DFT results

crystal, system, theory, remark, result
first transition state in the aqueous cleavage of the Si-N bond of Si(NHSiH3)2F-NHSiH3 (a cluster model of silicon nitride) by HF with H3O⁺, "3 further explicit waters, etchant at 1 mol/L, its parts already together, associative path; at this point: Si-F forms", B3LYP-D4/C-PCM, -, Si-N distance (bond to the leaving group) 1.827 Å; magnitude of the imaginary frequency 89 cm-1; Si-F distance (forming bond) 2.580 Å; angle between the forming bond and the bond to the leaving group 72 degrees
amorphous InGaZnO4 of low density (5.53 g/cm³), "In atom (bonded to 6 O; 3.66 Å from the defect) at an O vacancy holding one H (charge -1; as H on metal; the missing O was bonded to 3 In and 1 Ga; nearest metals Ga at 1.9 Å, In at 2.6 Å, In at 2.7 Å, In at 3.1 Å and Ga at 3.2 Å)", LAK on r²SCAN geometries, "such values missed their lab check, which had only other elements; a learned potential made the glass; metals trap two of the electrons, and in HSE06 such forms are almost never as stable as charge +1; includes a lasting rearrangement of the glass", quadrupole coupling C_Q of ¹¹⁵In 244 MHz
Cl on S's site in free-standing monolayer MoS2 (2H) under 2% biaxial compression, -, r²SCAN+rVV10, not checked against measurements, formation energy when neutral (from Cl2 gas and α-S) 1.06 eV
non-crystalline In–Ga–Zn oxide with [In]:[Ga]:[Zn] = 3:1:1, "O atom (neighbours In at 2.11 Å (which has 5 O), In at 2.14 Å (6 O), In at 2.18 Å (6 O), In at 2.31 Å (4 O); 2.59 Å from the defect) at an O vacancy (charge 0; the missing O was bonded to 4 In; nearest metals In at 1.9 Å, In at 2.0 Å, In at 2.6 Å, In at 2.6 Å and In at 3.6 Å)", HSE06 on r²SCAN geometries, such values missed their lab check; a learned potential made the glass, quadrupole coupling C_Q of ¹⁷O -2.16 MHz; field-gradient asymmetry η 0.81
"amorphous SiO2 after drying, with 1.4 free OH/nm² and exposed, strained Si centers", "O atom (in C3H9HfO3; bonded to C and Hf, and to Si of the surface) of reacted Hf(OMe)4 (split into C3H9HfO3 (on O and Si) and CH3O (on Si)), coverage 0.69 per nm²", PBEsol ΔSCF on r²SCAN+rVV10 geometries, "not checked against measurements; one small patch, and a learned potential made the glass; the surface is metastable, as it has a lower form; other products may be lower", core-level O 1s binding-energy shift (relative to O bonded to C and Hf in gaseous Hf(OMe)4) 2.12 eV
the reaction CHC* → CH* + C* on W(110), -, harmonic transition-state theory on rev-vdW-DF2, this method missed its lab check on barriers, "log10 of the forward rate constant in s⁻¹ (200 °C) -0.5; log10 of the forward rate constant in s⁻¹ (300 °C) 1.9; log10 of the forward rate constant in s⁻¹ (400 °C) 3.6; log10 of the backward rate constant in s⁻¹ (300 °C, per site at unit coverages) 0.4"
amorphous Al2O3 with 7.2 OH per nm², "F atom (bonded to Si; F-Si 1.63 Å) of intact adsorbed SiF4, coverage 0.90 per nm²", r²SCAN ΔSCF on r²SCAN+rVV10 geometries, "its lab check passed, but had no case like this; one small patch, and a learned potential made the glass; the surface is metastable, as it has a lower form; a bond of the surface opens", "core-level F 1s binding energy (from the vacuum level of the adsorbate-free surface, calibrated to one measured line) 691.25 eV"
bare Mo(110), "reaction SiMe(NMe2)3 → SiMe(NMe2)2* + NMe2* (SiMe(NMe2)3 = tris(dimethylamino)(methyl)silane), 1.12 nm² cell", optB88-vdW//r²SCAN+rVV10, r2SCAN+rVV10 missed its lab check on barriers; the saddle may be that of another motion, activation barrier (from the adsorbed state) 0.08 eV; transition-state energy (relative to the separated reactants) -1.38 eV; largest barrier from a minimum on the path itself 0.43 eV